Task: estimate the r2SCAN on HSE06 geometries result for ruthenium on the gallium site in hexagonal gallium nitride (charge 0, spin 1/2, about Cs symmetry, nucleus: Ga with 4 N at 1.94 to 1.95 Å, 3.24 Å from the atom with the most spin, mean of 2 alike) (remark: the isotropic part lacks core polarization; in a test radical the isotropic part was over 25% off the all-electron value).
Answer: A_iso(⁶⁹Ga) 70.9 MHz and dipolar hyperfine coupling T(⁶⁹Ga) (A∥ = A_iso + 2T) 2.56 MHz